First-principles data

CrVO4-type VPO4 in Cmcm
functional: r²SCAN+U
remark: without scattering by spins
lattice thermal conductivity along a at 600 K by the Boltzmann equation in r2SCAN+U: 11.91 W/(m K)
lattice thermal conductivity along b at 600 K by the Boltzmann equation in r2SCAN+U: 9.09 W/(m K)
lattice thermal conductivity along c at 600 K by the Boltzmann equation in r2SCAN+U: 8.54 W/(m K)
lattice thermal conductivity in its best direction at 600 K by the Boltzmann equation in r2SCAN+U: 11.91 W/(m K)
mean lattice thermal conductivity with one isotope of each element at 600 K by the Boltzmann equation in r2SCAN+U: 9.85 W/(m K)